First-principles data

| formula | space group | system | method | remark | result |
|---|---|---|---|---|---|
| GaMe3 adsorbed on bare anatase TiO2(001) | - | coverage 0.78 per nm², intact | r²SCAN+rVV10 | not checked against measurements; partly dissociated, with a bond stretched by over 18%; the real surface's reconstruction is left out; the surface is metastable, as it has a lower form; a bond of the surface opens | adsorption energy (negative if bound) -1.78 eV |
| titanium disilicide | Cmcm | freestanding 2.93 nm (010) film, 21 atomic layers, both faces Si-terminated and cut 1.99 Å above the next Ti layer | r²SCAN | - | DOS at EF 0.332 states/(eV atom) |
| amorphous InGaZnO4 with 6.9 OH per nm² | - | band of the bend of OH bonded to Ga and In (mixed with the C-C stretch of CH3 bonded to C; the higher in wavenumber of 2 such; 2 modes per cell) at the reacting site after the step O-H* + Si(OEt)4 → O-Si(OEt)3* + EtOH, 1.2 nm² cell | r²SCAN+rVV10 | such values missed their lab check in r2SCAN+rVV10; one small patch, and a learned potential made the glass; the product may have lower forms | harmonic freq. (intensity-weighted avg.) 953 cm-1; harmonic frequency ω of the deuterated analog (D for H) 761 cm-1 |
| cubic boron arsenide | F-43m | vanadium dopant on a B site, net spin 2 μB at charge 0 and 3 μB at charge -1, in a metastable form at charge -1 | HSE06 + one-dimensional multiphonon theory | such values missed their lab check badly, and real capture can be far faster | σn(T = 300 K) for direct multiphonon capture of an electron at a defect of charge 0 2.2e-14 cm²; σn(T = 150 K) for direct multiphonon capture of an electron at a defect of charge 0 4.2e-14 cm²; σn(T = 450 K) for direct multiphonon capture of an electron at a defect of charge 0 1.4e-14 cm²; nonradiative electron capture coefficient at 300 K, direct multiphonon emission, for a center initially in charge state 0 4.3e-07 cm³/s; activation energy of the electron capture cross-section near 300 K, charge state 0 -0.03 eV |
| layered hexagonal (held flat) GaN with Be on 4.17% of the cation sites and Hf on 4.17% of the cation sites | - | stress-free, one quasi-random Ga44Be2Hf2N48 cell | r²SCAN+rVV10 | not checked against measurements | lattice parameter a 3.298 Å; c-axis lattice parameter 4.726 Å |
| surface reaction BH2N(C(CH3)(NCH3))(CH3)(ads) → Me-amd(ads) + BH2(ads) on Co(0001) | - | Me-amd: N,N'-dimethylacetamidinate | rev-vdW-DF2 | - | breaking B-N bond distance at the TS 2.32 Å; magnitude of the imaginary frequency at the transition state in the rigid-slab approximation 181 cm-1; net atomic Bader charges summed over the adsorbate in the transition state -0.60 e; ΔZPE‡ (forward) -0.09 eV |
| antipolar o-Hf0.5Zr0.5O2 (010) film (Pbca, freestanding, 6 cation layers thick) | - | indexed on a 10.0 × 5.2 × 5.1 Å cell, Hf and Zr in alternate planes, with 2 × (O replaced by NH) on each face per 51 Å² cell | r²SCAN+rVV10 | not checked against measurements; sensitive to the arrangement of H | average M–O_3c bond length at the lower-vacuum-level surface 2.09 Å; Bader charge averaged over O sites bound to 3 cations on the face of lower vacuum level -1.33 e; average M–O_4c bond length at the lower-vacuum-level surface 2.26 Å; Bader charge averaged over O sites bound to 4 cations on the face of lower vacuum level -1.38 e |
| zinc-blende gallium phosphide | - | Mg(Ga)-O(P) pair, charge -1, Cs symmetry, atom: the defect's O, with 2 Ga and 1 Mg as neighbours | r²SCAN | - | Einstein frequency along the stiffest axis (all other atoms fixed) 475 cm-1; Einstein wavenumber along the intermediate principal axis (all other atoms fixed) 451 cm-1; Einstein wavenumber along the softest principal axis (all other atoms fixed) 220 cm-1 |